DFT results

Compound, Space group, Theory, E_form [eV per atom]
Cs2LaBiTe4, P2/m, GGA-PBEsol, -1.03
CaZn₂Se₃, "P3m1, no. 156", GGA-PBEsol, -0.94